Within PBEsol on r2SCAN+rVV10 geometries, the 8-cation-layer unsupported (100) slab of anatase TiO$_2$ (space group I41/amd) (in-plane lattice relaxed, with areas as cut, bare) (remark: not checked against measurements; these methods wrongly put other TiO2 phases below rutile) is found to have a total energy minus that of the bulk rutile (P42/mnm) phase of 127.1 meV per cation and a bulk energy difference ΔE (parent crystal minus P42/mnm rutile) of -63.4 meV per cation.